Calculated properties

According to r2SCAN+rVV10, C16H14N2O4S (space group P-1, triclinic) has a mean Bader basin volume (C) of 9.8 Å³, a mean Bader basin volume (H) of 6.0 Å³, a mean Bader basin volume (O) of 18.8 Å³, a mean Bader basin volume (N) of 12.5 Å³ and a mean Bader basin volume (S) of 5.6 Å³.